First-principles data

Crystal, Space group, Theory, V/N [A^3/atom]
BaCa₃O₄, Pm3̄m, DFT-PBEsol, 15.8